## monoclinic Ni₂PtZn₂ in C2/m
r2SCAN results
average volume per atom: 12.5 Å^3/atom

## orthorhombic BaAl₂Si₂ in Pnma
r2SCAN results
barium electric field gradient (Vzz): -3.40 ×10²¹ V/m²
Ba-site field-gradient asymmetry parameter: 0.69
magnitude of the Ba quadrupole coupling constant: 19.4 MHz
frequency of the uppermost Ba NQR line: 10.4 MHz

## tetragonal KBr₂F in P4/mmm
r2SCAN+rVV10 results
energy above hull (E_hull): 25 meV per atom
atomisation energy per atom: 2.66 eV per atom
mass per unit volume: 3.41 g/cm³

## FeNi7 in Fm-3m
r2SCAN results
bare intraband plasma frequency ħω_p: 6.64 eV
−ε1/ε2 at 633 nm: 0.55
solar absorptance αs (opaque): 29 %
T_lum (film thickness 10 nm): 18 %
absorptive part ε2 of the interband dielectric function averaged from 800 to 2500 nm: 35